Calculated properties

Formula, Symmetry, Method, Result
Rh3Pb2S2, R-3m, r²SCAN, heat of formation -0.47 eV atom⁻¹
SrGeSe2, "Cc, No. 9", HSE, theoretical minimum vertical gap between the valence and conduction bands 2.10 eV
Nb2Be3, "Fdd2, No. 43", isotropic Eliashberg theory in PBEsol, isotropic Eliashberg Tc 2.2 K
LiBaAuSbAs, "P4/nmm, No. 129", r²SCAN, mean atomic volume 24.6 Å^3/atom